{"formula": "AuAlS2", "sg": "C2/c, no. 15", "xc": "GW (G0W0@HSE06)", "computed energy band gap [eV]": 1.56}
{"formula": "Ta8Au", "sg": "I4/mmm, no. 139", "xc": "HSE03", "computed energy band gap [eV]": 0.00}
{"formula": "MgZn3Se3Te", "sg": "Amm2", "case": "-3% biaxial strain in the (001) plane", "xc": "DD-r2SCANH", "computed energy band gap [eV]": 2.57}
{"formula": "AlZr6Sn", "sg": "P-6m2, no. 187", "case": "on the lattice of MgZr6Sn", "xc": "PBEsol", "computed energy band gap [eV]": 0.00}